DFT results

- Pd (Fm-3m), -3% biaxial strain in the (001) plane: PBE+SOC ρλ perpendicular to the c-axis 4.002 10⁻¹⁶ Ω m², ρ0λ along c 4.292 10⁻¹⁶ Ω m²
- B2 YZn (Pm-3m, No. 221), (001) biaxial strain, ε = -2%: r²SCAN ρλ perpendicular to the c-axis 12.35 10⁻¹⁶ Ω m², ρ0λ along c 10.30 10⁻¹⁶ Ω m², elastic strain energy 5.870 meV per atom, average of the two in-plane principal stresses (tension taken as positive) -2.049 GPa
- AlB2-type YB2 (P6/mmm), at 3 GPa: PBEsol ρλ perpendicular to the c-axis 10.02 10⁻¹⁶ Ω m², ρ0λ along c 14.09 10⁻¹⁶ Ω m²
- Lu (lutetium) (P6₃/mmc, No. 194), uniaxially strained by -2% along [0001]: PBEsol ρλ perpendicular to the c-axis 13.54 10⁻¹⁶ Ω m², ρ0λ along c 5.688 10⁻¹⁶ Ω m², elastic strain energy 3.342 meV per atom, uniaxial stress σ (positive in tension) -1.988 GPa
- SnCu2Sb (P-6m2): PBEsol ρλ perpendicular to the c-axis 9.165 10⁻¹⁶ Ω m², ρ0λ along c 11.52 10⁻¹⁶ Ω m²
- gamma-titanium aluminide: LDA ρλ perpendicular to the c-axis 7.918 10⁻¹⁶ Ω m², ρ0λ along c 10.27 10⁻¹⁶ Ω m²
- Ir (iridium), uniaxially strained by +2.4% along [001]: PBEsol ρλ perpendicular to the c-axis 3.798 10⁻¹⁶ Ω m², ρ0λ along c 3.563 10⁻¹⁶ Ω m², elastic strain energy 12.73 meV per atom, uniaxial stress σ (positive in tension) 11.81 GPa
- W (tungsten), (111) biaxial strain, ε = +1%: r²SCAN ρλ perpendicular to the c-axis 9.122 10⁻¹⁶ Ω m², ρ0λ along c 8.989 10⁻¹⁶ Ω m², elastic strain energy 5.140 meV per atom, average of the two in-plane principal stresses (tension taken as positive) 5.166 GPa